{"compound": "Sr2Cd2In6O12Te", "space_group": "Fmm2", "method": "HSE", "remark": "doubtful: it includes the strain energy of another functional's geometry", "energy of mixing from Sr4In6O12Te and Cd4In6O12Te in the I-43m structure [meV/atom]": 1.161}